First-principles data

At the r2SCAN+rVV10 with HSE06 band edges level, a Sb antisite on the Ga site (Sb_Ga) in InGa₂Sb₃ (space group Cc, #9) (Wyckoff site 4a, x = 0.0, y = 0.42, z = -0.0) shows an unpaired-electron count n_unp at a net charge of +2 of 0.00, an unpaired-electron count n_unp at a net charge of +1 of 1 and an unpaired-electron count n_unp at a net charge of 0 of 0.00.
According to r2SCAN+U, the (100) facet of Fe(SeO₃)F (space group P2₁/c, #14) (terminated by O over Se) has an atom-projected moment m of the Fe atoms closest to the surface of 3.85 μB.
At the r2SCAN meta-GGA level, the (110) facet of CsCl-type ScAg (terminated by ScAg over ScAg) shows a mean tensile surface stress (τ11 + τ22)/2 of 1.3 N/m.
At the r2SCAN meta-GGA level, the (010) surface of Sr3Pd2Ag2Ge4 (space group Immm) (ending in Sr3Pd2Ag2Ge4 over Sr3Pd2Ag2Ge4) shows a specific surface energy of 0.9 J/m2.
At the r2SCAN with HSE06 band edges level, Nb on Si's site in Be2Si2AsP3 (space group C2) (in the growth that favours it most) shows a formation energy with the Fermi level at midgap of 2.65 eV.
At the r2SCAN meta-GGA level, B on Si's site next to Si on N's site in β-Si3N4 (space group P63/m) (remark: B_Si–Si_N(0) can rearrange into a lower defect; B_Si–Si_N(-2) can rearrange into a lower defect; B_Si–Si_N can rearrange into a lower defect) shows a (0/2-) charge transition level above the VBM of 3.30 eV.
At the HSE06 hybrid DFT level, interstitial Mg in wolframite-type MgMoO4 (space group P2/c) (remark: further charges may be stable) shows a (2+/+) charge transition level above the VBM of 3.09 eV, a (2+/+) charge transition level below the CBM of 0.85 eV, a (+/0) charge transition level above the VBM of 3.40 eV and a (+/0) charge transition level below the CBM of 0.55 eV.
According to r2SCAN+rVV10, the (010) facet of GaAl₄Sb₅ (space group Imm2, #44) (terminated by AlSb over AlSb, AlSb and AlSb, from the bulk band edges) has a conduction band minimum below the vacuum level of 3.7 eV.
According to r2SCAN meta-GGA, the (001) facet of gasparite-(La) (lanthanum arsenate) (terminated by O over 2 O) has a calculated surface bandgap Eg of 4.79 eV.
According to r2SCAN meta-GGA, the (100) facet of Sr₂BiV₃O₁₁ (space group P-1, #2) (terminated by a half layer of O over O, a half layer of O and V) has an outward displacement of the outermost O atoms relative to the slab centre of -0.18 Å.
At the r2SCAN meta-GGA level, the (111) facet of rock-salt scandium monosulfide (space group Fm-3m, #225) (terminated by a half layer of Sc over S) shows a mean tensile surface stress (τ11 + τ22)/2 of 0.2 N/m.
At the r2SCAN meta-GGA level, the (100) surface of Bi3In5S12 (space group C2/m) (ending in S over S and In, from the bulk band edges) shows a VBM depth below vacuum of 6.5 eV.